DFT results

| Crystal | Symmetry | System | Method | Remark | Result | experiment |
|---|---|---|---|---|---|---|
| Rb2SrCaAs2 | P-4m2 | Si_As, substituted fraction x = 1/8 | DFT-r2SCAN | - | total spin moment ms of the cell 1 μB | - |
| Sc3Ir2Cu | Cmmm | (100) surface, 4.6 Å film | DFT-r2SCAN | - | surface formation energy 1.6 J/m² | - |
| Mg2CdY3PtCu2 | Amm2 | - | PET-OMat-S (machine-learned potential) | - | bulk modulus 66 GPa | - |
| CaScPt2Al | I-4m2 | (100) facet, t_film = 6.2 Å | PET-MAD-S 1.6 (machine-learned potential) | - | surface formation energy 1.3 J/m² | - |
| LaNiCu2 | R3m | (11-20) facet, t_film = 6.2 Å | DFT-r2SCAN | - | surface formation energy 1.3 J/m² | - |
| Np2Se5 | P4_2/nmc | V_Se^{0} (4-fold site), simulation box of 28 atoms | DFT-r2SCAN | - | DOS near EF (about ±0.4 eV) 0.648 states/eV per atom; near-EF spin polarization 80.28 %; largest atomic spin magnetic moment 3.667 μB | - |
| LaRhGe2 | Cmcm | (001) facet, t_film = 4.3 Å | DFT-HSE06 | - | theoretical energy gap 0.0 eV | - |
| In4Al4As3Sb5 | Cm | - | DFT-HSE06 | - | theoretical widest band gap in the vicinity of the Fermi level 0.888 eV; theoretical energy of the lowest unoccupied state relative to the highest occupied state 0.888 eV | - |
| Ni2AuAgSn4 | C2/m | - | r2SCAN+rVV10 | - | enthalpy of formation -0.2 eV atom⁻¹ | - |
| MoVC2 | P-3m1 | (10-10) facet, t_film = 5.0 Å | DFT-PBEsol | - | surface formation energy 2.2 J/m² | - |
| ScCoC2 | P4/nmm | - | DFT-r2SCAN | - | enthalpy of formation -0.4 eV atom⁻¹ | - |
| ordered Ta0.5Nb0.5Ge2 | C2/m | Ta_Nb^{0}, simulation box of 48 atoms | DFT-PBEsol | - | DOS near EF (about ±0.4 eV) 0.301 states/eV per atom | - |
| Mg2NiAg | P4/mmm | neutral Ni vacancy, 32-atom cell | DFT-r2SCAN | - | mean outward relaxation of the nearest neighbours around the defect -0.024 angstrom; maximum change in position of a host atom 0.079 angstrom | - |
| SrHF | P4/nmm | - | PBEsol+D3 | - | theoretical energy gap 2.6 eV | - |
| GeBi4Se7 | P-3m1 | - | r2SCAN+rVV10 | - | lattice parameter a 4.117 angstrom; lattice constant c 22.82 angstrom | - |
| Al6AsSb5 | C2 | (100) facet, t_film = 6.4 Å | DFT-r2SCAN | - | E_vac − E_VBM 5.3 eV | - |
| Mg6InGa5 | C2/m | Ga_i^{0}, 24-atom host supercell, chemical potentials taken from the elemental phases | DFT-HSE06 | doubtful: it includes the strain energy of another functional's geometry | formation enthalpy 1.1 eV | - |
| MgGa12 | Im-3 | Mg_Ga^{0}, Mg-rich limit, 26-atom supercell | DFT-r2SCAN | doubtful | formation enthalpy -0.4 eV | - |
| LaMnRuP2 | I-4m2 | - | rev-vdW-DF2 | - | DOS near EF (about ±0.4 eV) 0.693 states/eV per atom | - |
| CuSbTe | Pnma | (001) surface, 9.0 Å film | DFT-r2SCAN | - | surface formation energy 0.8 J/m² | - |
| HfPd6Ag | P4/mmm | Pt_Pd (next to 4 Ag and 8 Pd), substituted fraction x = 1/24 | DFT-PBEsol | - | substitution energy E_sub 0.0 eV | - |
| thortveitite-type In2Ge2O7 | C2/m | W_In, substituted fraction x = 1/6 | HSEsol | doubtful: the moment doesn't fit the electron count, so bands are partly filled on this k-mesh | theoretical widest band gap in the vicinity of the Fermi level 3.447 eV; theoretical energy of the lowest unoccupied state relative to the highest occupied state 0.000 eV; total spin moment ms of the cell 2.75 μB; largest atomic spin magnetic moment 1.548 μB | undoped In2Ge2O7 (C2/m): band gap = 4.43 eV |
| Mg2Cd4Y3Ag3 | Imm2 | - | DFT-HSE06 | - | theoretical energy gap 0.0 eV | - |
| Fe2Ir5Ni2 | - | (001)-oriented film, ca. 11 Å thick, in the ordered crystal's own setting, outermost Fe sites occupied by Ru | DFT-PBEsol | - | average distance from each atom to its closest neighbor 2.554 angstrom; thickness between the outermost atoms 9.234 angstrom; nearest-neighbor distance between a substituted site and the rest of the film 2.583 angstrom | - |
| BaIn4Ga3 | P4/mmm | Ga_In^{0}, 32-atom host supercell, chemical potentials taken from the elemental phases | PET-OMat-S (machine-learned potential) | - | formation enthalpy 0.0 eV | - |
| In8Sn | I4/mmm | (110) facet, t_film = 20.4 Å | MS-B86bl | - | work function φ 3.9 eV | - |
| Cd2OS | Pnma | Hg_Cd (4-fold site), substituted fraction x = 1/16 | GAM | - | theoretical widest band gap in the vicinity of the Fermi level 0.477 eV; theoretical energy of the lowest unoccupied state relative to the highest occupied state 0.477 eV | - |
| NaNiO6I | P312 | - | PBEsol+DMFT | - | largest paramagnetic-state d-shell local moment at long times 0.024 μB; highest instantaneous on-site magnetic moment of the d electrons 1.173 μB | - |
| ordered Mg0.5Zn0.5O | Pmma | (100) facet, t_film = 6.4 Å | DFT-HSE06 | - | theoretical energy gap 3.8 eV | Mg0.5Zn0.5O (alloy): band gap = 4.5 eV (film, metastable solid solution) |
| Hf2SnS3Se3 | P3m1 | - | r2SCAN+D3(BJ) | - | theoretical widest band gap in the vicinity of the Fermi level 0.526 eV; theoretical energy of the lowest unoccupied state relative to the highest occupied state 0.526 eV | - |
| TaPd2 | Immm | Pb_Pd, substituted fraction x = 1/18 | DFT-r2SCAN | - | substitution energy E_sub 1.6 eV | - |
| corundum-type Ti2O3 | R-3c | Cr substituting for Ti, 25% Cr | DFT-r2SCAN | - | lattice parameter a 5.065 angstrom; change in average atomic volume -1.369 % | - |